DFT results

DFT-r2SCAN gives orthorhombic Y2MnFe3Ge4 in C222, #21 (remark: doubtful: it includes the strain energy of another functional's geometry) an excess enthalpy over a mechanical mixture of I4/mmm YMn2Ge2 and I4/mmm YFe2Ge2 of -37.20 meV atom⁻¹.